Calculated properties

Formula; System; Method; Remark; min(apc, bpc, cpc) [Å]; Intermediate axis length of the pseudocubic unit cell [Å]; Longest pseudocubic lattice constant [Å]
monoclinic P21/c HfO₂ co-doped with Al (6.25%) and V (6.25%) on the cation sublattice; stress-free, one quasi-random Hf28Al2V2O64 cell; r2SCAN+rVV10; not checked against measurements; 5.065; 5.099; 5.297
tetragonal (P42/nmc) HfO2 with Ta on 6.25% of the cation sites and N on 3.12% of the anion sites; stress-free, one quasi-random Hf30Ta2O62N2 cell; LDA; "not checked against measurements; the tetragonal cell is distorted, and is tetragonal only on average"; 5.003; 5.027; 5.127
monoclinic (P21/c) Hf0.5Zr0.5O2 with Y on 3.12% of the cation sites, Gd on 3.12% of the cation sites and compensating vacancies on 1.56% of the O sites; stress-free, one quasi-random Hf15Zr15YGdO63 cell; r2SCAN; not checked against measurements; 5.171; 5.212; 5.339
tetragonal (P42/nmc) Hf0.5Zr0.5O2 with Sc on 6.25% of the cation sites and compensating vacancies on 1.56% of the O sites; stress-free, one quasi-random Hf15Zr15Sc2O63 cell; r2SCAN; not checked against measurements; 5.077; 5.079; 5.191
monoclinic P21/c HfO₂ with 9.38% cation-site Zn doping and 4.69% of O sites vacant for charge compensation; stress-free, one quasi-random Hf29Zn3O61 cell; r2SCAN; not checked against measurements; 5.128; 5.135; 5.291
tetragonal Hf₀.₂₅Zr₀.₇₅O₂ in P42/nmc with non-compensating O vacancies at 3.12% of the O sites; stress-free, one quasi-random Zr24Hf8O62 cell; HSE06; not checked against measurements; 5.065; 5.065; 5.187
antipolar orthorhombic (Pbca) ZrO2 with Sc on 6.25% of the cation sites and compensating vacancies on 1.56% of the O sites; clamped to the polar phase's (001) plane at +3% biaxial strain, in its own lowest orientation, one quasi-random Zr30Sc2O63 cell; r2SCAN+rVV10; not checked against measurements; 4.912; 5.212; 5.418
monoclinic (P21/c) ZrO2 with Y on 12.5% of the cation sites and compensating vacancies on 3.12% of the O sites, with the dopants filling adjacent cation planes in turn, normal to the polar phase's c axis; stress-free, Zr28Y4O62 cell; r2SCAN; -; 5.197; 5.245; 5.359
t-ZrO₂:Gd (P42/nmc) with 6.25% Gd on the cation sublattice and 1.56% charge-compensating V_O on the O sublattice; clamped to the polar phase's (001) plane at 0% biaxial strain, in its own lowest orientation, one quasi-random Zr30Gd2O63 cell; LDA; not checked against measurements; 5.040; 5.043; 5.216
(Al, Ga)-codoped ZrO₂ in the antipolar Pbca structure (3.12% and 3.12% cation substitution, respectively, with compensating vacancies at 1.56% of O sites); stress-free, one quasi-random Zr30AlGaO63 cell; LDA; not checked against measurements; 4.975; 5.026; 5.185
6.25 cat.% Y-doped tetragonal (P42/nmc) HfO₂ with charge-compensating vacancies on 1.56% of the oxygen sites and the dopants filling consecutive cation planes perpendicular to the c axis of the polar phase; stress-free, Hf30Y2O63 cell; LDA; not checked against measurements; 5.020; 5.029; 5.082
monoclinic P21/c Hf₀.₅Zr₀.₅O₂ with 3.12% cation-site Be doping and 1.56% of O sites vacant for charge compensation; clamped to the polar phase's (111) plane at 0% biaxial strain, in its own lowest orientation, one quasi-random Zr16Hf15BeO63 cell; r2SCAN; "not checked against measurements; the monoclinic phase is strongly distorted"; 5.090; 5.183; 5.404